Simulation summary

rutile GeO$_{2}$, In$_\text{Ge}$ | DD-RSH-CAM | d$_{min}$(In–O), q = +1 2.00 angstrom | displacement of In from the lattice site in charge state +1 0.20 angstrom